First-principles data

[r2SCAN+rVV10] wurtzite GaN (0001) film sandwiched between short-circuited VO2-terminated SrVO3(001) electrodes, 8 cation planes thick, cubic perovskite SrVO3 strained to fit the film, abrupt single-domain model, at the interface that the polarization points toward (remark: not checked against measurements; an electrode reconstructed): distance along the interface normal from the film's last cations to the 1st electrode layer = 2.13 Å, out-of-plane buckling of the electrode's atomic layer adjacent to the film = 0.47 Å, net charge of the nearer electrode half by Bader partitioning, normalised to interface area = -3.10 e/nm², average atoms-in-molecules (AIM) charge q(N) of the film's outermost nitrogen = -1.60 e, z(outermost N) − z(outermost cations) in the film (z pointing outward) = -0.54 Å
[r2SCAN+rVV10] shorted KNbO3 FeCAP (P4mm phase, (001) orientation) with LaO-terminated LaNiO3(001) on both sides, 17 cation planes thick, ending in NbO2, cubic perovskite LaNiO3 strained to fit the film, started as one domain, polarity named as it started, at the interface that the polarization points toward (remark: not checked against measurements; the film split into two opposed domains, so its polarization and field are only means): distance along the interface normal from the film's last cations to the 1st electrode layer = 2.12 Å, out-of-plane buckling of the electrode's atomic layer adjacent to the film = 0.26 Å, net charge of the nearer electrode half by Bader partitioning, normalised to interface area = 0.88 e/nm², average atoms-in-molecules (AIM) charge q(O) of the film's outermost oxygen = -1.30 e, z(outermost O) − z(outermost cations) in the film (z pointing outward) = 0.17 Å
[r2SCAN+rVV10] shorted capacitor of monoclinic (P21/c) HfO2 (001) between Ta-ended TaN(111) electrodes, 8 cation planes thick, clamped to the polar phase's lattice, twofold axis a along the polar phase's long axis, rock-salt TaN strained to fit the film, abrupt single-domain model, at the wider of its two interfaces (remark: not checked against measurements; the film reconstructed here): distance along the interface normal from the film's last cations to the 1st electrode layer = 2.59 Å, out-of-plane buckling of the electrode's atomic layer adjacent to the film = 0.45 Å, net charge of the nearer electrode half by Bader partitioning, normalised to interface area = 3.81 e/nm², average atoms-in-molecules (AIM) charge q(O) of the film's outermost oxygen = -1.33 e, z(outermost O) − z(outermost cations) in the film (z pointing outward) = 1.38 Å
[r2SCAN+rVV10] shorted metal-ferroelectric-metal structure of Pca2_1 ZrO2(001) with Ti-terminated TiN(111) as top and bottom electrodes, 8 cation planes thick, rock-salt TiN strained to fit the film, abrupt single-domain model, polarization counted from cubic fluorite, with 1 O removed for each outermost cation at its top interface, polarized toward the top interface, at the interface that the polarization points away from (remark: not checked against measurements; the film became distorted at an interface): distance along the interface normal from the film's last cations to the 1st electrode layer = 2.77 Å, out-of-plane buckling of the electrode's atomic layer adjacent to the film = 0.17 Å, net charge of the nearer electrode half by Bader partitioning, normalised to interface area = 5.96 e/nm², average atoms-in-molecules (AIM) charge q(O) of the film's outermost oxygen = -1.41 e, z(outermost O) − z(outermost cations) in the film (z pointing outward) = 1.62 Å
[r2SCAN+rVV10] (001)-oriented polar orthorhombic Hf0.5Zr0.5O2 (space group Pca2_1) between short-circuited (110)-oriented molybdenum electrodes, 8 cation planes thick, ordered alloy, bcc Mo strained to fit the film, abrupt single-domain model, polarization counted from cubic fluorite, with Mo in place of all the outermost cations and 1 O added for each outermost cation at its top interface, polarized away from the top interface, at the interface that the polarization points away from (remark: not checked against measurements; the film became distorted at an interface; the film reconstructed here): distance along the interface normal from the film's last cations to the 1st electrode layer = 2.63 Å, out-of-plane buckling of the electrode's atomic layer adjacent to the film = 0.38 Å, net charge of the nearer electrode half by Bader partitioning, normalised to interface area = 7.95 e/nm², average atoms-in-molecules (AIM) charge q(O) of the film's outermost oxygen = -1.04 e, z(outermost O) − z(outermost cations) in the film (z pointing outward) = 1.35 Å
[r2SCAN+rVV10] a shorted capacitor of tetragonal (P4mm) PbZr0.5Ti0.5O3 (001) between Rh-ended RhAl(001) electrodes, 17 cation planes thick, ending in (Zr,Ti)O2, ordered alloy, CsCl-type RhAl strained to fit the film, abrupt single-domain model, at the interface that the polarization points away from (remark: not checked against measurements; the electrode is strained by up to 5.2%): distance along the interface normal from the film's last cations to the 1st electrode layer = 2.38 Å, out-of-plane buckling of the electrode's atomic layer adjacent to the film = 0.00 Å, net charge of the nearer electrode half by Bader partitioning, normalised to interface area = 1.82 e/nm², average atoms-in-molecules (AIM) charge q(O) of the film's outermost oxygen = -1.19 e, z(outermost O) − z(outermost cations) in the film (z pointing outward) = 0.30 Å
[r2SCAN+rVV10] a shorted capacitor of tetragonal (P4mm) PbZr0.5Ti0.5O3 (001) between Ir(001) electrodes, 16 cation planes thick, ending in (Zr,Ti)O2 below and PbO above, ordered alloy, fcc Ir strained to fit the film, abrupt single-domain model, polarized away from the top interface, at the interface that the polarization points away from (remark: not checked against measurements): distance along the interface normal from the film's last cations to the 1st electrode layer = 2.60 Å, out-of-plane buckling of the electrode's atomic layer adjacent to the film = 0.19 Å, net charge of the nearer electrode half by Bader partitioning, normalised to interface area = 1.13 e/nm², average atoms-in-molecules (AIM) charge q(O) of the film's outermost oxygen = -1.10 e, z(outermost O) − z(outermost cations) in the film (z pointing outward) = 0.60 Å
[r2SCAN+rVV10] a shorted capacitor of polar (Pca21) ZrO2 (001) between W(110) electrodes, 8 cation planes thick, bcc W strained to fit the film, abrupt single-domain model, polarization counted from cubic fluorite, with 1/2 H added for each outermost cation at its top interface, polarized toward the top interface, at the interface that the polarization points toward (remark: not checked against measurements): distance along the interface normal from the film's last cations to the 1st electrode layer = 2.62 Å, out-of-plane buckling of the electrode's atomic layer adjacent to the film = 0.32 Å, net charge of the nearer electrode half by Bader partitioning, normalised to interface area = 1.51 e/nm², average atoms-in-molecules (AIM) charge q(H) of the film's outermost hydrogen = -0.51 e, average atoms-in-molecules (AIM) charge q(O) of the film's outermost oxygen = -1.27 e, z(outermost H) − z(outermost cations) in the film (z pointing outward) = 1.39 Å